DFT results

La3Al (Pm-3m), Hf substituting for La, 1 in 24; DFT (PBE); DOS within ~0.4 eV of EF: 1.023 states/eV per atom
IrCoCu2Al4 (Cmm2, No. 35); PW91; DOS within ~0.4 eV of EF: 0.104 states/eV per atom
NaCl-type YSe; WC (remark: doubtful); DOS within ~0.4 eV of EF: 0.434 states/eV per atom
rock-salt ScS (Fm-3m, No. 225), neutral carbon interstitial (C(i)), 32-atom simulation cell; DFT (PBE); DOS within ~0.4 eV of EF: 0.487 states/eV per atom